| crystal | symmetry | case | theory | remark | result |
|---|---|---|---|---|---|
| MnN | I4/mmm | - | WC | doubtful: it includes the strain energy of another functional's geometry | enthalpy of formation -0.6 eV/atom |
| LaZnGa3 | I-4m2 | +5.4% shear deformation between [100] and [001] | r2SCAN meta-GGA | - | average nearest-neighbor distance ⟨dNN⟩ 2.649 angstrom; smallest first-neighbour distance of lanthanum 3.227 angstrom; longest La bond length in the first coordination shell 3.599 angstrom |